First-principles data

Q: What does RPBE on r2SCAN geometries give for [001](110) slip in W (tungsten) in Im-3m (remark: not checked against measurements)?
A: The γus (normal relaxation only) is 3266 mJ/m².